First-principles data

crystal	symmetry	theory	result
tetragonal BeGeSb2	I-42d	r2SCAN+rVV10	quadrupole coupling size (Ge) 1.28 MHz; highest NQR line (Ge) 0.213 MHz; field gradient Vzz (Sb) -32.7 ×10²¹ V/m²; field gradient's asymmetry (Sb) 0.62; quadrupole coupling size (Sb) 430 MHz; highest NQR line (Sb) 121 MHz
MgZrAu2	P4/mmm	r²SCAN	quadrupole coupling size (Zr) 5.51 MHz; highest NQR line (Zr) 1.65 MHz
monoclinic Mn2GaN	C2/m	r²SCAN	quadrupole coupling size (Ga) 46.8 MHz; highest NQR line (Ga) 23.5 MHz; field gradient Vzz (N) -0.56 ×10²¹ V/m²; field gradient's asymmetry (N) 0.90; quadrupole coupling size (N) 0.279 MHz; highest NQR line (N) 0.272 MHz
orthorhombic NiSbAs	Pmn21	r²SCAN	quadrupole coupling size (Sb) 106 MHz; highest NQR line (Sb) 29.7 MHz; field gradient Vzz (As) 7.99 ×10²¹ V/m²; field gradient's asymmetry (As) 0.04; quadrupole coupling size (As) 60.1 MHz; highest NQR line (As) 30.0 MHz
AgCu3Cr4O12	Im-3	r2SCAN+U	quadrupole coupling size (O) 6.19 MHz; highest NQR line (O) 1.75 MHz
tetragonal CoTaWO6	P42nm	r2SCAN+U	quadrupole coupling size (Ta) 1554 MHz; highest NQR line (Ta) 299 MHz; field gradient Vzz (W) -6.65 ×10²¹ V/m²; field gradient's asymmetry (W) 0.42
hexagonal Ca3AuGa3Sn2	P-62m	r²SCAN	quadrupole coupling size (Ga) 15.8 MHz; highest NQR line (Ga) 7.95 MHz; field gradient Vzz (Sn) -26.6 ×10²¹ V/m²; field gradient's asymmetry (Sn) 0.00
trigonal NiGeAsO6	P-31c	r2SCAN+U	quadrupole coupling size (Ge) 13.9 MHz; highest NQR line (Ge) 2.31 MHz; field gradient Vzz (As) 2.10 ×10²¹ V/m²; field gradient's asymmetry (As) 0.00; quadrupole coupling size (As) 15.8 MHz; highest NQR line (As) 7.89 MHz
C13H8BrNO3S	P-1	r2SCAN+rVV10	quadrupole coupling size (S) 26.5 MHz; highest NQR line (S) 13.9 MHz; field gradient Vzz (Br) 78.1 ×10²¹ V/m²; field gradient's asymmetry (Br) 0.14; quadrupole coupling size (Br) 583 MHz; highest NQR line (Br) 293 MHz
monoclinic Na2Cr2HfS6	C2/m	r²SCAN	quadrupole coupling size (Cr) 2.90 MHz; highest NQR line (Cr) 1.50 MHz; field gradient Vzz (Hf) 3.99 ×10²¹ V/m²; field gradient's asymmetry (Hf) 0.91; quadrupole coupling size (Hf) 325 MHz; highest NQR line (Hf) 63.5 MHz
BiHgSbS4	C2/m	r2SCAN+rVV10	quadrupole coupling size (Sb) 293 MHz; highest NQR line (Sb) 87.8 MHz
monoclinic Ca2ScPuO6	P21/c	r2SCAN+U	quadrupole coupling size (Sc) 5.69 MHz; highest NQR line (Sc) 1.19 MHz
tetragonal ScMgPt2	P4/mmm	r²SCAN	quadrupole coupling size (Mg) 2.27 MHz; highest NQR line (Mg) 0.681 MHz
monoclinic Ca2AuZnN	P21/m	r²SCAN	quadrupole coupling size (N) 1.53 MHz; highest NQR line (N) 1.33 MHz
tetragonal LaTiSn	P4/nmm	r²SCAN	quadrupole coupling size (Ti) 5.93 MHz; highest NQR line (Ti) 1.26 MHz; field gradient Vzz (Sn) 1.96 ×10²¹ V/m²; field gradient's asymmetry (Sn) 0.00
anatase (titania)	-	r²SCAN	quadrupole coupling size (O) 1.18 MHz; highest NQR line (O) 0.338 MHz
orthorhombic NbVMo6	Amm2	r²SCAN	quadrupole coupling size (V) 0.342 MHz; highest NQR line (V) 0.072 MHz
tetragonal SrMg2Ge2	I4/mmm	r²SCAN	quadrupole coupling size (Mg) 1.19 MHz; highest NQR line (Mg) 0.356 MHz; field gradient Vzz (Ge) 11.1 ×10²¹ V/m²; field gradient's asymmetry (Ge) 0.00; quadrupole coupling size (Ge) 52.8 MHz; highest NQR line (Ge) 8.80 MHz
orthorhombic Cs2AgAlAs2	Ibam	r2SCAN+rVV10	quadrupole coupling size (As) 18.8 MHz; highest NQR line (As) 9.50 MHz
VCrGaC	P-3m1	r²SCAN	quadrupole coupling size (Cr) 4.34 MHz; highest NQR line (Cr) 2.22 MHz; field gradient Vzz (Ga) -12.9 ×10²¹ V/m²; field gradient's asymmetry (Ga) 0.05; quadrupole coupling size (Ga) 53.2 MHz; highest NQR line (Ga) 26.6 MHz
rhombohedral CaNiPd3O8	R-3m	r2SCAN+U	quadrupole coupling size (Ni) 2.93 MHz; highest NQR line (Ni) 1.46 MHz
monoclinic C18H16FNO	P21	r2SCAN+rVV10	quadrupole coupling size (N) 6.75 MHz; highest NQR line (N) 6.21 MHz; field gradient Vzz (F) 27.4 ×10²¹ V/m²; field gradient's asymmetry (F) 0.16
hexagonal La3Mg3TlIn2	P-62m	r²SCAN	quadrupole coupling size (Mg) 2.22 MHz; highest NQR line (Mg) 0.651 MHz; field gradient Vzz (Tl) -0.73 ×10²¹ V/m²; field gradient's asymmetry (Tl) 0.00; field gradient Vzz (In) -8.95 ×10²¹ V/m²; field gradient's asymmetry (In) 0.00
tetragonal Ba2ThS6	P42/nmc	r2SCAN+rVV10	quadrupole coupling size (Th) 645 MHz; highest NQR line (Th) 193 MHz
orthorhombic ZrPtAl2	Cmcm	r²SCAN	quadrupole coupling size (Al) 4.34 MHz; highest NQR line (Al) 1.30 MHz
rhombohedral Ac2NiCoO6	R-3	r2SCAN+U	quadrupole coupling size (Co) 122 MHz; highest NQR line (Co) 26.1 MHz; field gradient Vzz (Ac) 3.49 ×10²¹ V/m²; field gradient's asymmetry (Ac) 0.00; field gradient Vzz (O) 11.1 ×10²¹ V/m²; field gradient's asymmetry (O) 0.12
monoclinic Sr2BiIrO6	P21/c	r²SCAN	quadrupole coupling size (Bi) 65.7 MHz; highest NQR line (Bi) 10.6 MHz
orthorhombic ordered CsCd0.5Zn0.5Sb	Ibam	r2SCAN+rVV10	quadrupole coupling size (Sb) 87.5 MHz; highest NQR line (Sb) 25.9 MHz
monoclinic Ba4GeSb	C2/c	r²SCAN	quadrupole coupling size (Sb) 81.0 MHz; highest NQR line (Sb) 23.0 MHz
minrecordite CaZn(CO3)2	-	r²SCAN	quadrupole coupling size (O) 7.63 MHz; highest NQR line (O) 2.03 MHz
monoclinic K2Ni(SeO4)2·6H2O	P21/c	r2SCAN+U	quadrupole coupling size (Ni) 13.8 MHz; highest NQR line (Ni) 6.91 MHz; field gradient Vzz (Se) -1.56 ×10²¹ V/m²; field gradient's asymmetry (Se) 0.75
C7H5Br2NO	P212121	r2SCAN+rVV10	quadrupole coupling size (N) 3.89 MHz; highest NQR line (N) 3.33 MHz